First-principles data

Calculations on a neutral vacant S site (site 1 of 7) in HfS₇SeZr₃ (space group P3m1, #156) (36-atom cell) with rev-vdW-DF2 (remark: doubtful: the moment doesn't fit the electron count, so bands are partly filled on this k-mesh) yield a net spin magnetization integrated over the cell of 1.493 μ_B and a largest single-site spin moment (m_max) of 0.276 μ_B. With DFT (PBEsol), we obtain for the (110) face of Fe₂MnNi₂Pt (space group P4mm, #99) (7.4 Å film) (remark: not the ground state) a density of states within about 0.2 eV of the Fermi energy of 0.964 states/eV per atom, a spin polarisation in the vicinity of the Fermi level of -50.30 % and a largest single-site spin moment (m_max) of 4.005 μ_B. Calculations on a neutral vacant Ru site in Ba₂O₆RuTi (space group Fm3̄m, #225) (40-atom cell, from the pure elements) with DFT (PBEsol) yield a defect formation enthalpy ΔHf of 4.94 eV. With DFT (PBEsol), we obtain for the (112̄0) face of FeLa₂O₆Pd (space group R3̄, #148) (8.5 Å film) (remark: not the ground state) a CBM depth below vacuum of 4.82 eV. Calculations on Ag₂Pt₄S₃Se₃ (space group P3m1, #156) with DFT (PBEsol) yield a GH of 24.02 GPa, a Hill-averaged Young's modulus of 64.94 GPa, a largest normal-mode wavenumber at the simulation cell's Brillouin-zone center of 338.9 cm^-1, an E_mix (ref. Pt₂AgSe₃ and Pt₂AgS₃, both P3̄m1) of 7.380 meV per atom, a Poisson's ratio (Hill) of 0.352 and a speed of sound (longitudinal, polycrystalline) of 3.288 km s⁻¹. Calculations on Pt₅S₅Se₄Te (space group P3m1, #156) with DFT-LDA yield a density of states within about 0.4 eV of the Fermi energy of 0.266 states/eV per atom. Calculations on the (100) face of Pt₇Rh₃ (space group C2/m, #12) (13.7 Å film) with DFT (PBEsol) yield a density of states within about 0.2 eV of the Fermi energy of 1.867 states/eV per atom. Calculations on IrRhAl4 (space group C2/m) with MACE-MPA-0 (machine-learned potential) yield a V/N of 14.2 Å3/atom. Calculations on Mo substituting for Ti in TiTa2NiSi4 (space group Pmm2) (1 in 4) with r2SCAN meta-GGA yield a density of states within about 0.4 eV of the Fermi energy of 0.516 states/eV per atom. With HSE06 hybrid DFT, we obtain for the (001) surface of Ga2Al5N7 (space group C2/m) (12.8 Å film) an average distance from each atom to its closest neighbor of 1.962 angstrom, a film thickness measured between the outermost atomic centers of 11.87 angstrom and a minimum interatomic distance of 1.914 angstrom. With DFT (PBEsol), we obtain for the (0001) face of Co₃La₃Sb (space group P6₃/m, #176) (6.4 Å film) a surface energy of 1.06 J/m². Calculations on Ge incorporated on the Si sublattice (site 6 of 8) in Co₂Mo₂Ni₃Si₈ (space group R3m, #160) (1 in 24) with r2SCAN meta-GGA yield a density of states within about 0.4 eV of the Fermi energy of 0.432 states/eV per atom. Calculations on Cd₅HgTe₆ (space group P31m, #157) with vdW-DF-cx (remark: doubtful: it includes the strain energy of another functional's geometry) yield an E_mix (ref. HgTe and CdTe, both P63mc) of 1.729 meV per atom. With MACE-MPA-0 (machine-learned potential), we obtain for the (100) face of In₃Zn₂ (space group P4/mbm, #127) (10.8 Å film) a surface energy of 0.44 J/m². With DFT-LDA, we obtain for neutral Ar in an interstitial position in Br₆Ca₂Mn (space group P3̄1m, #162) (27-atom cell) a net spin magnetization integrated over the cell of 15 μ_B and a largest single-site spin moment (m_max) of 4.255 μ_B. With Stillinger-Weber (force field), we obtain for Cd₃Hg₆S₄Te₆Zn (space group Pm, #6) a transverse wave speed cT in a polycrystalline solid of 1.647 km s⁻¹ and a θD from elastic constants of 178.2 K. Calculations on the (101̄0) face of Co₂Ga₂Ge (space group P3̄m1, #164) (10.2 Å film) with r2SCAN meta-GGA yield a surface energy of 1.87 J/m². With PBEsol+D3(BJ), we obtain for the (001) face of Cl₄KTl (space group I4₁/a, #88) (15.1 Å film) an IP of 7.50 eV. With HSE06 hybrid DFT, we obtain for WZ aluminium arsenide an elastic tensor component C33 of 158.1 GPa, an elastic tensor component C44 of 35.57 GPa, a Poisson's ratio (Hill) of 0.261, a speed of sound (longitudinal, polycrystalline) of 6.008 km s⁻¹, a transverse wave speed cT in a polycrystalline solid of 3.417 km s⁻¹ and a θD from elastic constants of 398.0 K. Experiment gives AlAs (F-43m) a longitudinal speed of sound of 5.7 km/s (approximate, derived from GaAs/AlAs superlattice line frequencies with elastic model, along growth axis, Raman folded acoustic phonons). Experiment gives AlAs (sphalerite, F-43m) a Debye temperature of 417 K. Experiment gives AlAs (zincblende, F-43m) a Poisson's ratio of 0.3. Calculations on Ti incorporated on the Ta sublattice in rock-salt tantalum monocarbide (1 in 27) with PET-MAD-S 1.6 (machine-learned potential) yield an energy of substitution of -0.98 eV. With SCAN+rVV10, we obtain for the (110) face of Br₅InTl₄ (space group I4/m, #87) (22.0 Å film) (remark: doubtful: it includes the strain energy of another functional's geometry) a surface energy of 0.17 J/m². With DFT-LDA, we obtain for HfPtS₆Sn (space group Cm, #8) (remark: doubtful: it includes the strain energy of another functional's geometry) a formation energy of -0.88 eV per atom. Calculations on MoS₄Se₂Te₂W₃ (space group P3m1, #156) with DFT (PBEsol) yield a calculated energy separation between the highest filled and lowest empty states of 0.000 eV. With r2SCAN+D3(BJ), we obtain for a neutral vacant O site (site 2 of 6) in Al₄GeO₁₀Si (space group Amm2, #38) (48-atom cell, from the pure elements) (remark: doubtful: it includes the strain energy of another functional's geometry) a defect formation enthalpy ΔHf of 7.23 eV.